Cu2HgGeTe2Se2 (space group C2), N_Te defect, at the allowed chemical potentials that minimize its formation energy | r²SCAN+rVV10 with HSE06 band edges | defect formation energy E^f for a mid-gap Fermi level 2.92 eV
Sc2(SeO3)3 (space group P6_3/m), Al_Sc defect, at the allowed chemical potentials that minimize its formation energy | r²SCAN with HSE06 band edges | defect formation energy E^f for a mid-gap Fermi level 0.18 eV
zinc-blende InP (space group F-43m), Li on In's site, in the growth that favours it most | r²SCAN+rVV10 with HSE06 band edges (remark: further charges may be stable) | defect formation energy E^f for a mid-gap Fermi level 1.77 eV
hafnon (HfSiO4), Zn_i defect, at the allowed chemical potentials that minimize its formation energy | r²SCAN with HSE06 band edges (remark: further charges may be stable) | defect formation energy E^f for a mid-gap Fermi level 3.39 eV
MoFe2P12 (space group Pbcn), V_Fe defect, at the allowed chemical potentials that minimize its formation energy | r²SCAN with HSE06 band edges (remark: further charges may be stable) | defect formation energy E^f for a mid-gap Fermi level 3.03 eV
CuBSeS (space group Cc), Se_S defect, at the allowed chemical potentials that minimize its formation energy | r²SCAN with HSE06 band edges | defect formation energy E^f for a mid-gap Fermi level 0.13 eV
CuAu-ordered Ga2AsP (space group P-4m2), O on P's site, in the growth that favours it most | r²SCAN with HSE06 band edges (remark: further charges may be stable) | defect formation energy E^f for a mid-gap Fermi level 2.44 eV
K2Ag4S3 (space group C2/m), Ag_K defect, most favourable growth environment for this defect, position 4i, (x, y, z) = (0.31, 0, 0.16) | r²SCAN with HSE06 band edges | defect formation energy E^f for a mid-gap Fermi level 1.06 eV
Pb3ZrTi2O9 (space group Pmm2), Bi_Pb defect, 1a (0, 0, 0), allowed μ_i giving the lowest defect ΔH_f | r²SCAN with HSE06 band edges (remark: further charges may be stable) | defect formation energy E^f for a mid-gap Fermi level -0.15 eV
Be2SeS (space group I-42d), P_S defect, at the allowed chemical potentials that minimize its formation energy | r²SCAN with HSE06 band edges | defect formation energy E^f for a mid-gap Fermi level 0.63 eV
Li3BS3 (space group Pnma), Si_B defect, at the allowed chemical potentials that minimize its formation energy | r²SCAN with HSE06 band edges | defect formation energy E^f for a mid-gap Fermi level 1.85 eV
Ag2TeS3 (space group Cc), Nb_Te defect, at the allowed chemical potentials that minimize its formation energy | r²SCAN with HSE06 band edges | defect formation energy E^f for a mid-gap Fermi level 1.32 eV
Zr2Pt2GaSb (space group I-42d), V_Pt defect, at the allowed chemical potentials that minimize its formation energy | r²SCAN with HSE06 band edges | defect formation energy E^f for a mid-gap Fermi level 1.59 eV
Sc6WO12 (space group R-3), F_O defect, 18f position, fractional coordinates 0.02, 0.22, 0.39, synthesis conditions most favouring the defect | r²SCAN with HSE06 band edges (remark: further charges may be stable) | defect formation energy E^f for a mid-gap Fermi level -0.76 eV
ZnAu2F8 (space group P2_1/c), Au_i defect, at the allowed chemical potentials that minimize its formation energy | r²SCAN with HSE06 band edges | defect formation energy E^f for a mid-gap Fermi level 1.75 eV
Sr3TeS2 (space group Immm), S vacancy, in the growth that favours it most | r²SCAN+rVV10 with HSE06 band edges (remark: further charges may be stable) | defect formation energy E^f for a mid-gap Fermi level -0.55 eV